Within r²SCAN, CaCrH5 (space group No. 62) is found to have an energy separation to the next valence band of the same spin of 0.13 eV.